{"formula": "wurtzite GaN", "case": "Ca_Ga–Vac_N pair, N↑ − N↓ equivalent to 0 μB at q = +2 and 1 μB at q = +1", "xc": "HISS", "remark": "such values missed their lab check", "vertical emission energy if radiative (electron capture at charge +2) [eV]": 1.80, "vertical photoionization energy (electron release from charge +1) [eV]": 3.68, "vertical emission energy if radiative (hole capture at charge +1) [eV]": 0.38, "vertical photoionization energy (hole release from charge +2) [eV]": 2.26}
{"formula": "4H-CSi", "case": "point defect Ca_Si, k configuration on the Si sublattice, M(q = -1) = 1 μ_B, M(q = -2) = 0 μ_B", "xc": "DD-r2SCAN", "remark": "such values missed their lab check", "vertical emission energy if radiative (electron capture at charge -1) [eV]": 1.28, "vertical photoionization energy (electron release from charge -2) [eV]": 2.19, "vertical emission energy if radiative (hole capture at charge -2) [eV]": 1.31, "vertical photoionization energy (hole release from charge -1) [eV]": 2.23}
{"formula": "monoclinic HfO2", "case": "point defect Re_Hf, N↑ − N↓ equivalent to 2 μB at q = +1 and 3 μB at q = 0", "xc": "HSE", "remark": "a lower electronic state was found; the host also self-traps holes; such energies were too low in their lab check", "vertical emission energy if radiative (hole capture at charge 0) [eV]": 1.52, "vertical photoionization energy (hole release from charge +1) [eV]": 4.64}
{"formula": "beta-N4Si3", "case": "Si_N–Vac_N pair, N sites: CN = 3 to Si, d_avg = 1.73 Å, and CN = 3 to Si, d_avg = 1.74 Å, M = 1 μB (q = +1), 0 μB (q = 0), metastable at q = 0", "xc": "r²SCAN", "remark": "such energies were too low in their lab check", "vertical emission energy if radiative (electron capture at charge +1) [eV]": 2.61, "vertical photoionization energy (electron release from charge 0) [eV]": 4.41, "vertical emission energy if radiative (hole capture at charge 0) [eV]": 0.58, "vertical photoionization energy (hole release from charge +1) [eV]": 2.38}
{"formula": "beta-Ga2O3", "case": "Vac_O–Vac_O pair, O sites: CN = 3 to Ga, d_avg = 1.91 Å, and CN = 3 to Ga, d_avg = 1.87 Å, M = 1 μB (q = +3), 0 μB (q = +2), metastable at q = +3", "xc": "HISS", "remark": "one charge is never the lowest (negative U); the pair isn't bound at some charges; such values missed their lab check", "vertical emission energy if radiative (electron capture at charge +3) [eV]": 2.17, "vertical photoionization energy (electron release from charge +2) [eV]": 5.37}
{"formula": "alpha-quartz O2Si", "case": "Vac_O–Vac_Si pair, M_tot = 0 μ_B at q = +2, M_tot = 1 μ_B at q = +1, metastable state at q = +2", "xc": "HISS", "remark": "a lower electronic state was found; it has rearranged away from the named sites; one charge is never the lowest (negative U); an unsure charge correction; such values missed their lab check", "vertical emission energy if radiative (electron capture at charge +2) [eV]": 2.99, "vertical photoionization energy (hole release from charge +2) [eV]": 5.99}
{"formula": "sapphire (Al2O3)", "case": "point defect P_Al, N↑ − N↓ equivalent to 1 μB at q = +1 and 0 μB at q = 0", "xc": "r²SCAN", "remark": "one charge is never the lowest (negative U); such energies were too low in their lab check", "vertical emission energy if radiative (electron capture at charge +1) [eV]": 1.66, "vertical photoionization energy (electron release from charge 0) [eV]": 5.10, "vertical emission energy if radiative (hole capture at charge 0) [eV]": 2.05, "vertical photoionization energy (hole release from charge +1) [eV]": 5.49}
{"formula": "zircon-type HfO4Si", "case": "point defect Vac_Si, N↑ − N↓ equivalent to 2 μB at q = -2 and 1 μB at q = -3", "xc": "r²SCAN", "remark": "one charge is never the lowest (negative U); the spin is unsure; such energies were too low in their lab check", "vertical emission energy if radiative (electron capture at charge -2) [eV]": 2.99, "vertical photoionization energy (electron release from charge -3) [eV]": 5.12, "vertical emission energy if radiative (hole capture at charge -3) [eV]": 0.87, "vertical photoionization energy (hole release from charge -2) [eV]": 3.01}
{"formula": "A-type La2O3", "case": "point defect Vac_O, on O bonded to 6 La at 2.73 Å on average, magnetization 0 μB per cell at charge +2 and 1 μB per cell at charge +1, not the lowest-energy form at charge +2", "xc": "r²SCAN", "remark": "such energies were too low in their lab check", "vertical emission energy if radiative (electron capture at charge +2) [eV]": 0.91, "vertical photoionization energy (electron release from charge +1) [eV]": 2.64}
{"formula": "monoclinic O2Zr", "case": "point defect Ru_Zr, N↑ − N↓ equivalent to 2 μB at q = +2 and 3 μB at q = +1", "xc": "HSE", "remark": "the spin is unsure; a lower electronic state was found; such energies were too low in their lab check", "vertical emission energy if radiative (electron capture at charge +2) [eV]": 3.22}
{"formula": "c-Si", "case": "point defect Re_i, N↑ − N↓ equivalent to 0 μB at q = +1 and 1 μB at q = 0", "xc": "HISS", "remark": "such values missed their lab check", "vertical emission energy if radiative (electron capture at charge +1) [eV]": 0.39, "vertical photoionization energy (electron release from charge 0) [eV]": 0.43, "vertical emission energy if radiative (hole capture at charge 0) [eV]": 0.99, "vertical photoionization energy (hole release from charge +1) [eV]": 1.03}
{"formula": "GaInO4Zn", "sg": "P2/m", "case": "Vac_O–Vac_Zn pair, cation-ordered structure, O site coordinated by 2 Ga + 2 Zn, average distance 1.99 Å, total magnetic moment 0 μB for q = +2 and 1 μB for q = +1, metastable configuration for q = +2", "xc": "HISS", "remark": "may be a broken-symmetry spin state; one charge is never the lowest (negative U); such values missed their lab check", "vertical emission energy if radiative (electron capture at charge +2) [eV]": 1.82, "vertical photoionization energy (hole release from charge +2) [eV]": 2.23}
{"formula": "diamond-cubic Ge", "sg": "Fd-3m", "case": "point defect Vac_Ge, N↑ − N↓ equivalent to 0 μB at q = 0 and 1 μB at q = -1", "xc": "r²SCAN", "remark": "the spin is unsure; depends on the cell's size; such energies were too low in their lab check", "vertical emission energy if radiative (electron capture at charge 0) [eV]": 0.28, "vertical photoionization energy (electron release from charge -1) [eV]": 0.32, "vertical emission energy if radiative (hole capture at charge -1) [eV]": 0.13, "vertical photoionization energy (hole release from charge 0) [eV]": 0.17}
{"formula": "HfO4Zr", "sg": "Pc", "case": "point defect W_Hf, N↑ − N↓ equivalent to 1 μB at q = -5 and 0 μB at q = -6", "xc": "HISS", "remark": "one charge is never the lowest (negative U); the same atoms are lower as another defect; a lower electronic state was found; an unsure charge correction; the host also self-traps holes; such values missed their lab check", "vertical emission energy if radiative (hole capture at charge -6) [eV]": 5.23}
{"formula": "wurtzite ZnO", "sg": "P63mc", "case": "vacancy of O next to interstitial H, net spin 1 μB at charge +2 and 0 μB at charge +1, in a metastable form at charge +1", "xc": "HSE", "remark": "one charge is never the lowest (negative U); the pair isn't bound at some charges; such energies were too low in their lab check", "vertical emission energy if radiative (electron capture at charge +2) [eV]": 0.58, "vertical photoionization energy (hole release from charge +2) [eV]": 1.97}
{"formula": "zinc-blende SZn", "sg": "F-43m", "case": "point defect Sn_Zn, N↑ − N↓ equivalent to 1 μB at q = +1 and 0 μB at q = 0", "xc": "DD-r2SCAN", "remark": "such values missed their lab check", "vertical emission energy if radiative (electron capture at charge +1) [eV]": 1.21, "vertical photoionization energy (electron release from charge 0) [eV]": 2.48, "vertical emission energy if radiative (hole capture at charge 0) [eV]": 1.46, "vertical photoionization energy (hole release from charge +1) [eV]": 2.73}
{"formula": "zinc-blende GeSi", "sg": "F-43m", "case": "B_Ge–Vac_Si pair, ordered compound, not a random alloy, M_tot(q = 0) = 1 μB, M_tot(q = -1) = 2 μB", "xc": "HSE", "remark": "the spin is unsure; such energies were too low in their lab check", "vertical emission energy if radiative (electron capture at charge 0) [eV]": 0.51, "vertical photoionization energy (electron release from charge -1) [eV]": 0.79, "vertical emission energy if radiative (hole capture at charge -1) [eV]": 0.30, "vertical photoionization energy (hole release from charge 0) [eV]": 0.59}
{"formula": "zinc-blende InP", "sg": "F-43m", "case": "vacancy of In, net spin 2 μB at charge -1 and 1 μB at charge -2", "xc": "DD-r2SCAN", "remark": "the same atoms are lower as another defect; the spin is unsure; such values missed their lab check", "vertical emission energy if radiative (electron capture at charge -1) [eV]": 0.38, "vertical photoionization energy (hole release from charge -1) [eV]": 1.10}
{"formula": "bixbyite In2O3", "sg": "Ia-3", "case": "point defect P_O, N↑ − N↓ equivalent to 1 μB at q = +2 and 0 μB at q = +1", "xc": "DD-r2SCAN", "remark": "it has rearranged away from the named sites; one charge is never the lowest (negative U); the host also self-traps holes; such values missed their lab check", "vertical emission energy if radiative (hole capture at charge +1) [eV]": 1.20, "vertical photoionization energy (hole release from charge +2) [eV]": 2.97}